Formula & Symmetry & Case & Functional & Remark & Surface energy per unit area [J/m^2] \\
\hline
Ni4Au3 & I4/mmm & (101) surface, 8.2 Å film & PBEsol & - & 1.75 \\
RbSnInCl6 & P312 & (11-20) surface, 7.0 Å film & r²SCAN+D3(BJ)+SOC & doubtful: it includes the strain energy of another functional's geometry & 0.11 \\
InPO4 & I-4 & (100) surface, 5.2 Å film & HSE06 & doubtful: it includes the strain energy of another functional's geometry & 0.35 \\
tetragonal CaLaS$_{2}$ & #123 & (110) surface, 14.3 Å thin film & HSE06 & doubtful: it includes the strain energy of another functional's geometry & 0.55 \\
orthorhombic Cd$_{4}$HgS$_{4}$Se & #44 & (100) surface, 8.3 Å thin film & optB88-vdW & doubtful: it includes the strain energy of another functional's geometry & 0.48 \\
RaPo3 & P4/mbm & (100) surface, 8.2 Å film & r²SCAN+SOC & doubtful: it includes the strain energy of another functional's geometry & 0.22 \\
TaZn8 & I4/mmm & (100) surface, 16.3 Å film & HSE06 & doubtful: it includes the strain energy of another functional's geometry & 0.80 \\
hexagonal CsSnBi & #186 & (10-10) surface, 11.9 Å thin film & N12 & doubtful: it includes the strain energy of another functional's geometry & 0.32 \\
Cd2HgO3 & R-3m & (11-20) surface, 5.1 Å film & HISS+SOC & doubtful: it includes the strain energy of another functional's geometry & 0.68 \\
tetragonal Sn$_{2}$HgS$_{3}$ & #139 & (001) surface, 17.7 Å thin film & HSE06 & doubtful: it includes the strain energy of another functional's geometry & 0.11 \\
BaIr2GaSn & P4/nmm & (100) surface, 4.4 Å film & PBEsol & - & 0.85 \\
hexagonal SrAu$_{2}$Ga & #194 & (10-10) surface, 11.7 Å thin film & HSE06 & doubtful: it includes the strain energy of another functional's geometry & 0.99 \\
orthorhombic MgCdTe$_{2}$ & #26 & (110) surface, 11.9 Å thin film & HSE06 & - & 0.27 \\
rhombohedral BaAgZn$_{2}$ & #166 & (11-20) surface, 4.5 Å thin film & PBEsol & - & 0.75 \\
hexagonal scandium monosulfide (ScS) & #194 & (10-10) surface, 12.3 Å thin film & PBEsol & - & 1.03 \\
HfTiBi & Pnma & (001) surface, 9.1 Å film & HSE06 & doubtful: it includes the strain energy of another functional's geometry & 1.34 \\
BaCuPS4 & I-4 & (100) surface, 6.8 Å film & r²SCAN+SOC & doubtful: it includes the strain energy of another functional's geometry & 0.18 \\
hexagonal Hf$_{3}$N & #182 & (11-20) surface, 11.0 Å thin film & PET-MAD-S 1.6 (machine-learned potential) & - & 2.82 \\
tetragonal MgGa$_{2}$ & #139 & (110) surface, 8.6 Å thin film & r²SCAN+SOC & - & 0.56 \\
orthorhombic Sr$_{3}$Ga$_{4}$ & #71 & (100) surface, 10.7 Å thin film & WC & doubtful: it includes the strain energy of another functional's geometry & 0.90 \\
trigonal Zr$_{3}$RuZn$_{2}$ & #164 & (10-10) surface, 12.0 Å thin film & MACE-MPA-0 (machine-learned potential) & - & 1.64 \\
orthorhombic Pd$_{6}$CuAl$_{2}$ & #69 & (100) surface, 4.0 Å thin film & PET-OMAD-S (machine-learned potential) & - & 1.71 \\
orthorhombic AgSn$_{2}$Bi & #63 & (001) surface, 17.1 Å thin film & GAM & doubtful: it includes the strain energy of another functional's geometry & 0.44 \\
cubic Cs$_{2}$RbFeF$_{6}$ & #225 & (110) surface, 13.0 Å thin film & r2SCAN & - & 0.33 \\
orthorhombic Y$_{2}$GeAs & #63 & (001) surface, 7.9 Å thin film & r2SCAN & - & 1.25 \\
rhombohedral Sc$_{4}$RhPd$_{2}$Au & #166 & (10-10) surface, 6.7 Å thin film & HSE06 & doubtful: it includes the strain energy of another functional's geometry & 1.45 \\
tetragonal TaRuAu & #107 & (110) surface, 11.7 Å thin film & N12 & - & 2.08 \\
tetragonal RhCoP & #129 & (101) surface, 9.0 Å thin film & r2SCAN & - & 1.97 \\
rhombohedral CdZn$_{4}$Se$_{2}$Te$_{3}$ & #160 & (11-20) surface, 8.4 Å thin film & r2SCAN & - & 0.24 \\
orthorhombic W$_{2}$B$_{3}$ & #44 & (100) surface, 7.6 Å thin film & HSE06 & doubtful: it includes the strain energy of another functional's geometry & 3.73 \\
rhombohedral TaNbC$_{2}$ & #160 & (11-20) surface, 9.3 Å thin film & r2SCAN & - & 3.48 \\
Ti3C & Immm & (100) surface, 9.1 Å film & BLYP & doubtful: it includes the strain energy of another functional's geometry & 2.14 \\